Simulation summary

La(SeO3)F (P21/m) by DFT (r2SCAN) => non-SOC r2SCAN band gap 4.63 eV
C13H16N4O2 (P21212, #18) by DFT (r2SCAN) => non-SOC r2SCAN band gap 3.91 eV
C18H16N2S2 (P21/c) by DFT (r2SCAN) => non-SOC r2SCAN band gap 3.42 eV
SnAu2BaSe4 (C2221, #20) by DFT (r2SCAN) => non-SOC r2SCAN band gap 0.98 eV
Sr2ScO3I (P4/nmm) by DFT (r2SCAN) => non-SOC r2SCAN band gap 4.39 eV
C16H24MgN2O8 (P-1, #2) by DFT (r2SCAN) => non-SOC r2SCAN band gap 3.78 eV
AlICl6 (P21, #4) by DFT (r2SCAN) => non-SOC r2SCAN band gap 2.52 eV
YCsI4 (C2/c, #15) by DFT (r2SCAN) => non-SOC r2SCAN band gap 3.37 eV
Ag2CdPdCl6 (P1) by DFT (r2SCAN) => non-SOC r2SCAN band gap 1.15 eV
ordered Cd0.75Zn0.25Te (P-43m, #215) by DFT (r2SCAN) => non-SOC r2SCAN band gap 1.33 eV
Li8Nb2O9 (P-1) by DFT (r2SCAN) => non-SOC r2SCAN band gap 3.88 eV
K2ThSeS2 (C2/m) by DFT (r2SCAN) => non-SOC r2SCAN band gap 3.18 eV
Al2Te2O7 (C2/c, #15) by DFT (r2SCAN) => non-SOC r2SCAN band gap 3.40 eV
ordered Na0.75Li0.25Br (Cmmm, #65) by DFT (r2SCAN) => non-SOC r2SCAN band gap 5.20 eV
GaInMgTe4 (I-4, #82) by DFT (r2SCAN) => non-SOC r2SCAN band gap 1.75 eV
ZnSr2SbN (P21/m, #11) by DFT (r2SCAN) => non-SOC r2SCAN band gap 0.69 eV
LaP5O14 (P1, #1) by DFT (r2SCAN) => non-SOC r2SCAN band gap 5.88 eV
IrSiS (P21/c, #14) by DFT (r2SCAN) => non-SOC r2SCAN band gap 1.29 eV
parsonsite (Pb2UO10P2) by DFT (r2SCAN) => non-SOC r2SCAN band gap 2.12 eV
Cu2HfS3 (P21/m) by DFT (r2SCAN) => non-SOC r2SCAN band gap 0.71 eV
SrBi3O4Cl3 (I4mm) by DFT (r2SCAN) => non-SOC r2SCAN band gap 0.86 eV
Tl5AcSe4 (C2/m) by DFT (r2SCAN) => non-SOC r2SCAN band gap 0.82 eV
BaAgScTe2Se (Cmcm) by DFT (r2SCAN) => non-SOC r2SCAN band gap 0.81 eV
TcNa5O6 (C2/m, #12) by DFT (r2SCAN) => non-SOC r2SCAN band gap 1.82 eV